{"formula": "ScVCl₆", "sg": "P3̄1m", "xc": "DFT-r2SCAN", "net magnetization [μ_B/atom]": 0.2}
{"formula": "ZnSiN₂", "sg": "P3m1", "xc": "DFT-PBE", "cell parameter a [angstrom]": 3.076, "unit-cell parameter c [angstrom]": 5.266, "density ρ [g/cc]": 4.675, "average nearest-neighbour interatomic distance [angstrom]": 1.795, "distance from nitrogen to the closest atom in its first coordination shell [angstrom]": 1.664, "maximum first-shell N–neighbour separation r_max [angstrom]": 2.118}
{"formula": "TiNbCrN₃", "sg": "P3̄m1", "case": "P3̄m1 configuration, 33% heteroatomic pairs", "xc": "PET-OMat-S (machine-learned potential)", "Hill-averaged shear modulus GH [GPa]": 119.9, "VRH Young's modulus [GPa]": 311.4, "maximum zone-centre phonon frequency ω_max of the modelled cell [1/cm]": 571.4, "relative energy E_rel (reference: P3m1 ordering) [meV/atom]": 1.881, "νH": 0.298, "longitudinal wave velocity of the polycrystalline aggregate [km/s]": 7.916}
{"formula": "Sr₂Sn₂As₃Cl₃", "sg": "Cm", "xc": "DFT-PBE", "formation enthalpy [eV/atom]": -1.1}
{"formula": "BaBr₂", "sg": "Fm3̄m", "case": "fixed BaCl₂ cell", "lab value": "unstrained BaBr2 (Pnma): bulk modulus = 38.6 GPa", "xc": "DFT-PBEsol", "B0 [GPa]": 53}
{"formula": "BaY₂MnO₅", "sg": "Immm", "case": "+1.6% uniaxial strain parallel to [100]", "xc": "DFT-PBEsol", "density of states within about 0.2 eV of the Fermi energy [states/eV per atom]": 0.209, "spin polarization P close to the Fermi level [%]": -43.01, "maximum spin magnetic moment on a single atom [μB]": 3.735}
{"formula": "MoPF", "sg": "P6̄m2", "xc": "rev-vdW-DF2", "average volume per atom [Å³ per atom]": 15}
{"formula": "WSSe", "case": "sheet, isotropic in-plane strain of +1.5%", "xc": "MACE-MPA-0 (machine-learned potential)", "remark": "without LO-TO splitting", "top zone-centre optical mode [1/cm]": 390}